DFT results

Calculations on B on Ge's site next to a vacancy of Si in zinc-blende SiGe (space group F-43m) (an ordered alloy, charge +1, C3v symmetry, local vibrational mode: the highest of 4, 2-fold degenerate) with HSE06 at r2SCAN's lattice yield a vibrational wavenumber in the harmonic approximation using a cell with 64 sites and a single k point of 686 cm^-1.

Calculations on the Mg_Si defect in 4H-carborundum (space group P63mc) (4H polytype, charge -1, nearly C3v symmetry, local vibrational mode: the highest of 4, mostly of atoms other than the defect's Mg, in a phonon gap) with HSE06 at r2SCAN's lattice (remark: its lab check passed, but had no case like this) yield a vibrational wavenumber in the harmonic approximation using a cell with 96 sites and a single k point of 705 cm^-1.

Calculations on the band of the O-H stretch of OH bonded to Hf (the higher in wavenumber of 2 such; one mode per cell) at the reacting site after the step Hf-O-H* + Ti(OMe)4 → Hf-O-Ti(OMe)3* + MeOH (earlier: HfCl4 binds at O-H and loses Cl as HCl, then H2O replaces the grafted group's Cl with OH, releasing HCl (three times)) on alpha-cristobalite SiO2 (101) surface carrying 4.9 × 10¹⁴ single silanols/cm² (lateral cell size 1.6 nm²) with GGA-PBEsol (remark: such values missed their lab check in r2SCAN+rVV10; the product may have lower forms) yield a harmonic vibrational frequency of 3785 cm^-1.

With PBEsol at r2SCAN's lattice, we obtain for N on O's site next to Si on Y's site in cubic Y2O3 (space group Ia-3) (charge +1, C1 symmetry, local vibrational mode: the highest of 5, shared by the defect's Si and N) (remark: its lab check passed, but had no case like this) a harmonic frequency of 745 cm^-1.

Calculations on the band of the C-O stretch of CO bonded to Ni and Ru (2 modes per cell) at the reacting site after the step Ni(CO)4 → Ni(CO)3* + CO* on bare Ru(0001) (1.0 nm² cell) with GGA-PBEsol (remark: such values missed their lab check in r2SCAN+rVV10; the product may have lower forms) yield an intensity-weighted harmonic frequency ΣI_iω_i/ΣI_i of 1873 cm^-1.

With r2SCAN+rVV10, we obtain for a gain peak (mostly the antisymmetric deformation of CH3 bonded to C) in the infrared difference spectrum (after less before, reacting groups only, field normal to the surface, 20 cm-1 line width) of the step O-H* + Ru(EtCp)(dmpd) → O-Ru(EtCp)* + Hdmpd (dmpd = 2,4-dimethylpentadienyl) on hydroxylated (-111)-oriented monoclinic HfO2 surface with 2.3 × 10¹⁴ terminal and 2.3 × 10¹⁴ bridging OH per cm² (lateral cell size 1.3 nm²) (remark: such values missed their lab check in r2SCAN+rVV10; the product may have lower forms) a harmonic vibrational frequency of 1488 cm^-1.

With rev-vdW-DF2, we obtain for the band of the bend of CH bonded to two C and Rh (mixed with the in-plane vibration of H bonded to three Rh; the 6th highest in wavenumber of 6 such; 5 modes per cell) at the reacting site before the step C5H5* + H* → CpH (earlier: CpH dissociates at a bond to H) on uncovered (111) face of rhodium (lateral cell size 1.0 nm²) (remark: such values missed their lab check in r2SCAN+rVV10) an intensity-weighted harmonic frequency ΣI_iω_i/ΣI_i of 769 cm^-1.

With r²SCAN, we obtain for the Si_Al–Si_Al center in α-aluminium oxide (charge -2, C3 symmetry, local vibrational mode: the highest of 2, 2-fold degenerate) (remark: its lab check passed, but had no case like this) a harmonic frequency of 977 cm^-1 and a harmonic frequency with the defect's ²⁸Si replaced by ³⁰Si of 966 cm^-1.